K3Tl3As2 (Cmmm, orthorhombic) by r2SCAN meta-GGA -> mass density 5.16 g/cm³, decomposition energy ΔE_d (compound minus competing phases) 125 meV per atom, atomization energy per atom 2.06 eV/atom, D(E_F) 0.52 per eV per atom
Bi2Br3Cl3 (P312, trigonal) by r²SCAN+rVV10 -> formation energy -1.00 eV/atom